DFT results

DFT-PBEsol gives RhZn2Ga in P4/mmm a bulk resistivity at room temperature of 22.4 micro-ohm cm.
DFT-PBEsol predicts that IrGa<sub>2</sub> in P-62m has a bulk resistivity at room temperature of 21.8 micro-ohm cm.
DFT-PBEsol gives PdZnAgCu in P4mm a bulk resistivity at room temperature of 5.2 micro-ohm cm.
DFT-PBEsol gives Rh2CuSi in P4/mmm a bulk resistivity at room temperature of 7.9 micro-ohm cm.
DFT-r2SCAN gives LaAu<sub>2</sub>AgZn<sub>2</sub> in P-3m1 a bulk resistivity at room temperature of 27.2 micro-ohm cm.
DFT-PBEsol predicts that AgIn in Pmma has a bulk resistivity at room temperature of 12.4 micro-ohm cm.
DFT-PBEsol gives Ti<sub>3</sub>In in P4/mmm a bulk resistivity at room temperature of 36.2 micro-ohm cm.
DFT-PBEsol gives Hf<sub>2</sub>TiCN<sub>2</sub> in I4/mmm (on the lattice of Hf2ZrCN2) a bulk resistivity at room temperature of 19.2 micro-ohm cm.
DFT-PBEsol predicts that TaMoN<sub>2</sub> in P-6 has a bulk resistivity at room temperature of 63.6 micro-ohm cm.
DFT-r2SCAN predicts that TiCuAl<sub>2</sub> in R3m has a bulk resistivity at room temperature of 21.2 micro-ohm cm.
DFT-r2SCAN gives Zr<sub>3</sub>Nb<sub>3</sub>C<sub>4</sub> in C2 a bulk resistivity at room temperature of 98.2 micro-ohm cm.
DFT-r2SCAN gives Mg<sub>2</sub>ZnCu<sub>3</sub> in R-3m a bulk resistivity at room temperature of 4.9 micro-ohm cm.
DFT-PBEsol predicts that TaNb<sub>2</sub>Ru in F-43m has a bulk resistivity at room temperature of 9.1 micro-ohm cm.
DFT-PBEsol predicts that TiZrGe in Ima2 (on the lattice of TiNbGe) has a bulk resistivity at room temperature of 23.0 micro-ohm cm.
DFT-PBEsol gives RuPtAgAl3 in Amm2 (on the lattice of RuPtCuAl3) a bulk resistivity at room temperature of 31.2 micro-ohm cm.
DFT-r2SCAN predicts that MgSc<sub>2</sub>Zn in Fm-3m (remark: doubtful: two programs disagree under PBEsol) has a bulk resistivity at room temperature of 44.1 micro-ohm cm.